Task: estimate the SevenNet-l3i5 (machine-learned potential) result for cubic Ag₂Cu₃Se₄ (#215) (-0.8% (001) biaxial strain).
Answer: energy relative to the unstrained structure 0.180 meV/atom and mean in-plane stress σ∥ (positive = tensile) -0.165 GPa